DFT results

Q: What does r2SCAN give for LuO(OH) [I4/m]?
A: The shear modulus is 22 GPa and the Young's modulus is 60 GPa.

Q: What does r2SCAN give for TiNbAl2 [No. 38]?
A: The mean energy of a set of vacancies is 2.17 eV.